DFT results

ZnMe2 adsorbed on Si(100)-(2×1), with one H on each dimer atom, coverage 0.85 per nm², reacted: split into ZnCH3 (on Si) and CH3 (on Si), 1 Zn-C bond opened by ωB97M-V//r2SCAN+rVV10 (remark: not checked against measurements; other products may be lower) → reactive adsorption energy from the gas (negative if exothermic) -0.67 eV
1,3-dimethylimidazol-2-ylidene adsorbed on amorphous SiO2 with 4.1 OH per nm², coverage 0.69 per nm², reacted: C5H9N2 (with H from the surface, unbound) by rev-vdW-DF2//r2SCAN+rVV10 (remark: the same calculation in r2SCAN+rVV10 missed its lab check; one small patch, and a learned potential made the glass; the surface is metastable, as it has a lower form; other products may be lower) → reactive adsorption energy from the gas (negative if exothermic) -2.23 eV
HCl on unpassivated, bare Rh(111), coverage 1.01 per nm², reacted: split into Cl (on Rh) and H (on Rh), 1 Cl-H bond opened by vdW-DF2 (remark: the same calculation in r2SCAN+rVV10 missed its lab check; other products may be lower) → reactive adsorption energy from the gas (negative if exothermic) -1.25 eV
InMe3 adsorbed on fluorinated monoclinic ZrO2(-111), with 18.0 F per nm², coverage 0.75 per nm², reacted: split into InC2H6 (on F) and CH3 (on Zr), 1 In-C bond opened by r2SCAN+rVV10 (remark: not checked against measurements; the surface is metastable, as it has a lower form; other products may be lower) → reactive adsorption energy from the gas (negative if exothermic) -1.42 eV
CoCp2 adsorbed on bare Co(0001), coverage 1.19 per nm², reacted: split into CoC10H8 (on Co) and 2 × H (on Co), 2 C-H bonds opened by r2SCAN+rVV10 (remark: this method missed its lab check; other products may be lower) → reactive adsorption energy from the gas (negative if exothermic) -2.36 eV
XeF2 adsorbed on amorphous HfO2 with 6.7 OH per nm², coverage 0.84 per nm², reacted: split into Xe (unbound) and 2 × F (on Hf), 2 Xe-F bonds opened by HSE06-D3//r2SCAN+rVV10 (remark: not checked against measurements; one small patch, and a learned potential made the glass; other products may be lower) → reactive adsorption energy from the gas (negative if exothermic) -3.04 eV
MeSO3H adsorbed on amorphous Al2O3 with 7.2 OH per nm², coverage 0.90 per nm², reacted: split into CH3SO3 (on Al) and H (on O), 1 O-H bond opened by HSE06-D3//r2SCAN+rVV10 (remark: not checked against measurements; one small patch, and a learned potential made the glass; the surface is metastable, as it has a lower form; other products may be lower) → reactive adsorption energy from the gas (negative if exothermic) -2.28 eV
BF₃ on the clean rutile TiO₂(110) surface, coverage 0.87 per nm², reacted: split into BF2 (on O) and F (on Ti), 1 B-F bond opened by RPBE-D3//r2SCAN+rVV10 (remark: not checked against measurements; depends on the slab's thickness; other products may be lower) → reactive adsorption energy from the gas (negative if exothermic) -1.11 eV